Computed values

With r2SCAN+rVV10, we obtain for P4/mmm Sr2Nb5O9(001) on P42/nmc HgI2(001) a closest atomic contact across the interface of 3.21 Å and an interfacial dipole shift of -2.23 eV.